Simulation summary

According to DFT (PBEsol), orthorhombic iron monoboride (001) in Pnma (5.9 Å thick film) has a D(E) averaged from about 0.2 eV below to about 0.2 eV above EF of 0.597 states/eV per atom, a spin polarisation of the electronic states near the Fermi level of -50.78 % and a largest on-site spin moment of 1.903 μ_B.
At the DFT (PBEsol) level, the (010) surface of ScCu2InO4 in C2/m (8.1 Å film) shows an electron affinity of 3.61 eV.